Within harmonic free energies on RPBE//rev-vdW-DF2, an adlayer of atomic F on Si/Ti-terminated C54-TiSi2(131) (axes a < b < c) (1.11 nm² cell) (remark: not checked against measurements; rough, and ignores reactions; a lower bound, as no denser layer was counted) is found to have a steady coverage at thermodynamic equilibrium under 10 Pa F2 at 200 °C of 18.1 per nm², a steady coverage at thermodynamic equilibrium under 10 Pa F2 at 300 °C of 18.1 per nm² and a steady coverage at thermodynamic equilibrium under 10 Pa F2 at 400 °C of 18.1 per nm².
an adlayer of atomic H on Si-terminated ZrSi2(021) (axes c < a < b) (0.92 nm² cell) was studied in harmonic free energies on RPBE//rev-vdW-DF2 (remark: not checked against measurements; rough, and ignores reactions), where its steady coverage at thermodynamic equilibrium under 10 Pa H2 at 200 °C equals 0.0 per nm², its steady coverage at thermodynamic equilibrium under 10 Pa H2 at 300 °C equals 0.0 per nm² and its steady coverage at thermodynamic equilibrium under 10 Pa H2 at 400 °C equals 0.0 per nm².
the O(ads) layer on the Mo/Si-terminated (110) facet of tetragonal MoSi2 (periodic surface cell of 1.25 square nanometres) was studied in harmonic free energies on optB88-vdW//rev-vdW-DF2 (remark: not checked against measurements; rough, and ignores reactions; a lower bound, as no denser layer was counted), where its steady coverage at thermodynamic equilibrium under 10 Pa O2 at 200 °C equals 16.8 per nm², its steady coverage at thermodynamic equilibrium under 10 Pa O2 at 300 °C equals 16.8 per nm² and its steady coverage at thermodynamic equilibrium under 10 Pa O2 at 400 °C equals 16.8 per nm².
an adsorbed layer of CO on Si-terminated Mo5Si3(110) (periodic surface cell of 1.01 square nanometres) was studied in harmonic free energies on optB88-vdW//rev-vdW-DF2 (remark: not checked against measurements; rough, and ignores reactions), where its steady coverage at thermodynamic equilibrium under 10 Pa CO at 200 °C equals 4.0 per nm², its steady coverage at thermodynamic equilibrium under 10 Pa CO at 300 °C equals 1.0 per nm² and its steady coverage at thermodynamic equilibrium under 10 Pa CO at 400 °C equals 1.0 per nm².
Within harmonic free energies on r²SCAN+rVV10//rev-vdW-DF2, an adlayer of atomic Cl on Si-terminated HfSi(210) (axes b < c < a) (1.07 nm² cell) (remark: not checked against measurements; rough, and ignores reactions) is found to have a steady coverage at thermodynamic equilibrium under 10 Pa Cl2 at 200 °C of 11.2 per nm².
PF3/Pt(111) (periodic surface cell of 1.29 square nanometres) was studied in harmonic free energies on RPBE//rev-vdW-DF2 (remark: rough, and ignores reactions), where its steady coverage at thermodynamic equilibrium under 10 Pa PF3 at 200 °C equals 0.0 per nm², its steady coverage at thermodynamic equilibrium under 10 Pa PF3 at 300 °C equals 0.0 per nm² and its steady coverage at thermodynamic equilibrium under 10 Pa PF3 at 400 °C equals 0.0 per nm².
Within harmonic free energies on RPBE//rev-vdW-DF2, an adlayer of atomic O on Sc/Si-terminated ScSi(010) (axes c < a < b) (1.16 nm² cell) (remark: not checked against measurements; rough, and ignores reactions; a lower bound, as no denser layer was counted) is found to have a steady coverage at thermodynamic equilibrium under 10 Pa O2 at 200 °C of 16.3 per nm², a steady coverage at thermodynamic equilibrium under 10 Pa O2 at 300 °C of 16.3 per nm² and a steady coverage at thermodynamic equilibrium under 10 Pa O2 at 400 °C of 16.3 per nm².
an adlayer of atomic F on Co/Si-terminated CoSi2(110) (1.21 nm² cell) was studied in harmonic free energies on rev-vdW-DF2 (remark: not checked against measurements; rough, and ignores reactions; a lower bound, as no denser layer was counted), where its steady coverage at thermodynamic equilibrium under 10 Pa F2 at 200 °C equals 17.3 per nm², its steady coverage at thermodynamic equilibrium under 10 Pa F2 at 300 °C equals 17.3 per nm² and its steady coverage at thermodynamic equilibrium under 10 Pa F2 at 400 °C equals 17.3 per nm².
O adatom layer on the (0001) face of ruthenium (periodic surface cell of 1.02 square nanometres) was studied in harmonic free energies on RPBE//rev-vdW-DF2 (remark: rough, and ignores reactions), where its steady coverage at thermodynamic equilibrium under 10 Pa O2 at 300 °C equals 13.8 per nm² and its steady coverage at thermodynamic equilibrium under 10 Pa O2 at 400 °C equals 13.8 per nm².
Zn adatom layer on the (111) face of copper (periodic surface cell of 0.9 square nanometres) was studied in harmonic free energies on optB88-vdW//rev-vdW-DF2 (remark: not checked against measurements; rough, and ignores reactions; a lower bound, as no denser layer was counted), where its equilibrium coverage (200 °C, under 10 Pa of Zn) equals 17.7 per nm² and its equilibrium coverage (300 °C, under 10 Pa of Zn) equals 17.7 per nm².
Within harmonic free energies on RPBE//rev-vdW-DF2, N adatom layer on the (111) face of iridium (periodic surface cell of 1.03 square nanometres) (remark: rough, and ignores reactions) is found to have a steady coverage at thermodynamic equilibrium under 10 Pa N2 at 200 °C of 0.0 per nm², a steady coverage at thermodynamic equilibrium under 10 Pa N2 at 300 °C of 0.0 per nm² and a steady coverage at thermodynamic equilibrium under 10 Pa N2 at 400 °C of 0.0 per nm².
Within harmonic free energies on r²SCAN+rVV10//rev-vdW-DF2, O adatom layer on the (111) face of nickel (periodic surface cell of 0.85 square nanometres) (remark: not checked against measurements; rough, and ignores reactions; a lower bound, as no denser layer was counted) is found to have a steady coverage at thermodynamic equilibrium under 10 Pa O2 at 200 °C of 14.2 per nm², a steady coverage at thermodynamic equilibrium under 10 Pa O2 at 300 °C of 11.8 per nm² and a steady coverage at thermodynamic equilibrium under 10 Pa O2 at 400 °C of 11.8 per nm².